HSE run on zinc oxide, Sb atom occupying a Zn lattice site (Sb(Zn)), charge +2, spin 1/2, about C3v symmetry, nucleus: Zn with 4 O at 1.96 to 2.05 Å, 5.16 Å from the atom with the most spin (remark: this charge is never the stable one) finished: CQ(⁶⁷Zn) = 12.7 MHz, ηQ = 0.00, net spin within the atom's Voronoi cell = 0.002 electrons, spin-up minus spin-down s occupation in the atom's PAW sphere = 0.001 electrons, local p-channel spin population (PAW-sphere projection) = 0.001 electrons
r2SCAN on HSE06 geometries run on monoclinic IGZO [P2/m], Fe atom occupying a Ga lattice site (Fe(Ga)), Ga and Zn ordered in rows, charge 0, spin 5/2, about Cs symmetry, nucleus: Zn with 4 O at 1.97 to 2.00 Å, 3.32 Å from the atom with the most spin, mean of 2 alike finished: CQ(⁶⁷Zn) = -5.29 MHz, net spin within the atom's Voronoi cell = 0.010 electrons